Simulation summary

compound & symmetry & case & method & remark & result \\
\hline
polar orthorhombic (Pca21) Hf0.5Zr0.5O2 with Ni on 6.25% of the cation sites and compensating vacancies on 3.12% of the O sites & - & stress-free, one quasi-random Hf15Zr15Ni2O62 cell & r²SCAN+rVV10 & not checked against measurements & lattice parameter a 5.226 angstrom; unit-cell edge b 5.039 angstrom; cell length c 5.076 angstrom \\
gas-phase protolysis Ru(EtCp)(dmpd) + N2H4 → Ru(NH2NH)(dmpd) + EtCpH & - & EtCpH: 1-ethylcyclopentadiene, dmpd: 2,4-dimethylpentadienyl & ωB97X-D3(BJ) & - & length of the reacting Ru–C bond in the first reactant 2.18 angstrom; Mayer bond order (MBO) of the reactive Ru–C bond in the first reactant 2.23; Hirshfeld stockholder charge of the first reactant's ruthenium atom 0.34 e; reacting H-N bond distance in reactant 2 1.02 angstrom; H–N Mayer bond order in the second reactant (reacting bond) 0.99 \\
V_O in amorphous In-Zn-O (In:Zn = 1:1 at. ratio) & - & sample #4 (162 atoms), Fermi level at the CBM, relative to ½O2 & DD-PBE0 & a learned potential made the glass; not checked against measurements; the highest saddle's energy is only estimated & sum of the lowest formation energy and the long-range migration barrier, charge +2 3.36 eV \\
bare Ir(111) surface & - & O atom (bonded to N) of intact adsorbed NO, coverage 0.98 × 10¹⁴ cm⁻² & RPBE ΔSCF on r²SCAN+rVV10 geometries & - & O 1s binding energy (referenced to the Fermi level, calibrated to one measured line) 530.54 eV \\
gold & Fm-3m & oxygen interstitial (O(i)) & PBEsol + defect scattering theory & - & dilute-limit defect resistivity per at.% 6.37 μΩ cm per at.% \\
gaseous CHF2CHF & - & name: 1,2,2-trifluoroethyl radical & ωB97M-V//ωB97X-D3(BJ) & - & positive-ion energy change on relaxing from the neutral's geometry -0.68 eV; E⁻(R_anion) − E⁻(R_neutral) for an anion made of weakly interacting fragments -1.37 eV \\
(Ga, Ta) co-doped SrHfO3 perovskite (1 Ga and 1 Ta on Hf sites per 8 f.u.) & - & most stable configuration found, cell and ions fully relaxed, P-1 symmetry & r²SCAN+rVV10 & not checked against measurements & mean bond distance around Ga 2.013 angstrom; shortest Ga bond length 1.984 angstrom; effective number of neighbours coordinating gallium 5.9; largest gallium shift from the ideal position 0.00 angstrom; largest oxygen shift from the ideal position 0.49 angstrom \\
amorphous MoO3 slab with a surface OH density of 4.1 per nm², modeling the native oxide on molybdenum & - & reaction O-H* + HfCp(OMe)3 → O-Hf(OMe)3* + CpH (HfCp(OMe)3 = (cyclopentadienyl)trimethoxohafnium), supercell area 1.46 nm², p_gas = 10 Pa & transition-state theory on r²SCAN+rVV10 & this method missed its lab check on sticking probabilities; includes a rearrangement of the surface; one patch of a glass that a learned potential made; with estimated vibrations & log10 of the site-normalized net reaction rate in s⁻¹ at 150 °C, with competing channels neglected 2.4; log10 of the site-normalized net reaction rate in s⁻¹ at 250 °C, with competing channels neglected 3.9; log10 of the site-normalized net reaction rate in s⁻¹ at 350 °C, with competing channels neglected 3.2; log10 of the site-normalized net reaction rate in s⁻¹ at 450 °C, with competing channels neglected 2.1 \\
H2SO4 attack on cluster-modeled low-k organosilicate (Si(CH3)(OH)2-OSiH3) in water with Si-O bond rupture & - & 1 M pre-complexed etchant, +3 explicit H2O, associative route & ωB97M-V/SMD//B3LYP-D4 & this method missed its lab check & ΔG‡ component at 25 °C from the electronic energy in vacuum -100.0 kJ/mol; continuum solvation correction ΔΔG_solv to the free-energy barrier at 25 °C 118.8 kJ/mol; ZPE correction to the activation free energy at 25 °C 4.9 kJ/mol; thermal enthalpy contribution to the Gibbs free energy of activation at 25 °C -1.0 kJ/mol; entropic contribution (−TΔS‡) to the Gibbs free energy of activation at 25 °C 58.7 kJ/mol \\
Y5Pt3 & P63/mcm & r2SCAN structure & LAK + Boltzmann transport with a constant mean free path & the same calculation in r2SCAN missed its lab check; the mean Hall coefficient's sign depends on the scattering that is assumed; so anisotropic that a polycrystal's value can lie far from the mean & apparent carrier concentration from the magnitude of the mean Hall coefficient at 295 K 10.8 ×10²² cm⁻³; Hall mobility at 295 K normalized to a 1 nm mean free path 0.285 cm² V⁻¹ s⁻¹ \\
wurtzite AlN co-doped with Ca (16.7% of cation sites) and Zr (16.7% of cation sites) & - & (0001) thin film under 0% biaxial strain, one quasirandom Al32Ca8Zr8N48 supercell & r²SCAN+rVV10 & - & (Z*11 + Z*22)/2 of N, mean, with axis 3 along c -2.75 e; mean Born dynamical charge of N along [0001] or [001] (c axis) -2.87 e \\
amorphous InGaZnO4 (cooled at 3 K/ps) & - & Ga atom (bonded to 4 O at 1.84 to 1.91 Å), defect-free, quenched sample 8 & HSE06 on r²SCAN geometries & such values missed their lab check; a learned potential made the glass & ⁷¹Ga NMR quadrupolar coupling parameter C_Q -21.6 MHz \\
NO adsorbed on the clean C54 TiSi2(001) surface & - & undissociated, 0.64 molecules/nm² & r²SCAN+rVV10 & the thin slab distorts; the surface is metastable, as it has a lower form; at best metastable, as a reacted form is lower in r2SCAN+rVV10 & shortest N-Ti bond length between adsorbate and surface 2.09 angstrom; shortest O-Ti bond length between adsorbate and surface 1.93 angstrom; shortest N-Si bond length between adsorbate and surface 1.87 angstrom; maximum adsorption-induced N–O bond length change 0.248 angstrom \\
bare (010) surface of NiSi (space group Pnma, b < a and b < c) & - & O atom (bonded to H and C, and to Si of the surface) of intact adsorbed iPrOH, coverage 0.89 × 10¹⁴ cm⁻² & RPBE ΔSCF on r²SCAN+rVV10 geometries & not checked against measurements; the thin slab distorts; the surface is metastable, as it has a lower form & core-level O 1s binding-energy shift (relative to O bonded to H and C in gaseous iPrOH, after adding the adsorbate-free surface's work function) -0.14 eV \\
β-Si3N4(0001) with 6.0 NH2 and 6.0 NH per nm², in which Cl has replaced 0.7 NH2 per nm² & - & reaction NH2(surface) + 1/2 Cl2(g) → Cl(surface) + 1/2 N2(g) + H2(g), A = 1.50 nm² per surface cell & r²SCAN+rVV10 & not checked against measurements & coverage-averaged reaction energy, 0 → this coverage -0.42 eV \\
AlHF on the mixed aluminum/cobalt-terminated CoAl (110) surface & - & - & RPBE//rev-vdW-DF2 & the same calculation in rev-vdW-DF2 missed its lab check & energy of formation from Al(s) and HF(g) -2.94 eV \\
Ni5Al3 & Cmmm & Ni-Al divacancy, with the a axis shorter than b & PBEsol + transition-state theory with r²SCAN vibrations & the same calculation in r2SCAN missed its lab check on diffusion in compounds; a lower path may exist & log10 of the defect diffusion coefficient along the b axis in cm²/s at 300 °C -14.9 \\
pristine Mo(110) & - & reaction Ru(C6H6)(chd) → Ru(C6H6)* + chd* (Ru(C6H6)(chd) = (benzene)(1,3-cyclohexadiene)ruthenium), supercell area 1.12 nm², p_gas = 10 Pa & transition-state theory on r²SCAN+rVV10 & this method missed its lab check on sticking probabilities; crowded by its periodic images; from a constrained structure, not a true saddle; the adsorbed molecule has a nearly broken bond; the product can fall back, so it assumes a further step that takes 1 s; with estimated vibrations & log10 of the site-normalized net reaction rate in s⁻¹ at 150 °C, with competing channels neglected 0.9; log10 of the site-normalized net reaction rate in s⁻¹ at 250 °C, with competing channels neglected 1.0; log10 of the site-normalized net reaction rate in s⁻¹ at 350 °C, with competing channels neglected 1.1; log10 of the site-normalized net reaction rate in s⁻¹ at 450 °C, with competing channels neglected 1.1 \\
α-alumina & - & substitutional selenium on the oxygen site (SeO), charge state 0, defect concentration 1×10²⁰ cm⁻³, orientational average & HSE06 (partly with r²SCAN force constants) + T-matrix and Boltzmann transport & the same calculation in r2SCAN missed its lab check & phonon thermal conductivity degradation (T = 300 K) 28 %; thermal resistivity increment ΔW (300 K) 11 m K/kW \\
monoclinic (P21/c) Hf0.5Zr0.5O2 with Lu on 6.25% of the cation sites and Ta on 6.25% of the cation sites & - & stress-free, one quasi-random Hf14Zr14Lu2Ta2O64 cell & r²SCAN+rVV10 & - & effective number of nearest neighbors of Lu 6.7; mean bond length around Lu 2.218 angstrom; effective number of nearest neighbors of Hf 6.7; mean bond length around Hf 2.127 angstrom; effective number of nearest neighbors of Zr 6.7; mean bond length around Zr 2.140 angstrom \\
wurtzite zinc oxide & P6_3mc & aluminum-vacancy pair (AlZn–VZn), charge +1, spin 1, about Cs symmetry, nucleus: O with 3 Zn at 2.00 to 2.01 Å, with the most spin, mean of 2 alike & r²SCAN on HSE06 geometries & in a test radical the isotropic part was over 25% off the all-electron value & ¹⁷O isotropic hyperfine coupling constant -35.0 MHz; uniaxial hyperfine constant b of the oxygen-17 nucleus (A∥ = a + 2b) -41.7 MHz \\
GaAs & F-43m & Sn on As's site at the intrinsic stacking fault on (111), charge -1, relative to its site in the bulk on the polar fault's lower-energy side & r²SCAN (VASP) & not checked against measurements; uncertain by about 0.005 eV from the potential step across the fault & site energy at 0.4 Å from the fault center toward the anion face (hexagonal stacking) -0.015 eV; site energy ΔE in a hexagonal (h) stacking environment, 2.9 Å from the centre of the planar defect towards the cation-terminated face -0.013 eV; site energy at 3.7 Å from the fault center toward the anion face (cubic stacking) 0.000 eV; site energy at 10.2 Å from the fault center toward the anion face (cubic stacking) -0.001 eV \\
Te-doped m-ZrO2 (P21/c), 6.25 cat% Te & - & fully relaxed, single Zr30Te2O64 SQS & r²SCAN & - & mean static k value at fixed strain 21.0; lowest principal static dielectric constant at constant strain 17.7; intermediate principal low-frequency dielectric constant at constant strain, ionic plus electronic 22.3; greatest principal value of the static relative permittivity tensor at zero strain change 22.9 \\
amorphous indium-zinc oxide (1:3 In:Zn) & - & Zn atom (bonded to 4 O; 2.74 Å from the defect) at interstitial H (charge -1; as H on metal; nearest metals Zn at 1.6 Å, Zn at 1.7 Å, In at 2.7 Å, Zn at 2.7 Å and In at 2.8 Å) & HSE06 on r²SCAN geometries & such values missed their lab check; a learned potential made the glass; usually not the lowest form at this charge; the sign means little, as η is near 1 & ⁶⁷Zn quadrupole coupling constant (C_Q) 27.3 MHz \\